crystal	system	theory	remark	result
Ag at the coincidence interface of Ru(0001) with O-terminated α-quartz SiO2(0001)	one solute atom per 0.82 nm², matched at 13:4 surface cells, rotated by 13.9°, SiO2 strained by -0.9% and -0.9%	RPBE	not checked against measurements; an idealized interface, with no sites tried inside the SiO2	segregation energy from a substitutional site in bulk Ru (negative if bound) (most stable site) -1.49 eV
F at the (11-24)[1-100] symmetric tilt grain boundary in hcp Ru	substituting for Ru 1.0 Å from the boundary plane, one solute atom per 0.65 nm²	DFT-r2SCAN	this method missed its lab check	segregation energy from a substitutional site in bulk Ru (negative if bound) -1.14 eV
iron at the coincidence interface joining Ru(0001) to β-Si3N4(0001)	solute on an Ru site 1.2 Å from the interface, one per 1.58 nm², 25:3 cell match, 30° rotation, Si3N4 strain 2.6% and 2.6%	DFT-r2SCAN	not checked against measurements; an idealized interface, with no sites tried inside the Si3N4	segregation energy from a substitutional site in bulk Ru (negative if bound) -0.42 eV
Cl at the Ru(0001)/bilayer graphene coincidence interface	1 solute per 0.82 nm², 13:16 surface-cell coincidence, twist 13.9°, graphene strain -1% and -1%	RPBE+D4	not checked against measurements; an idealized interface, with no sites tried inside the graphene; its dispersion energy is unsure; its electronic state is unsure	segregation energy from a substitutional site in bulk Ru (negative if bound) (most stable site) -3.00 eV